Simulation summary

compound & symmetry & system & method & ballistic conductance per unit area across the (001) plane [×10¹⁵ S/m²] & ballistic conductance per unit area across the (100) plane [×10¹⁵ S/m²] & ballistic conductance per unit area across the (110) plane [×10¹⁵ S/m²] & ballistic conductance per unit area across the (101) plane [×10¹⁵ S/m²] & ballistic conductance per unit area across the (111) plane [×10¹⁵ S/m²] \\
\hline
tetragonal CaNi$_2$P$_2$ & I4/mmm & DFT-r2SCAN optimised crystal structure & r2SCAN & 0.666 & 0.573 & 0.570 & 0.593 & 0.575 \\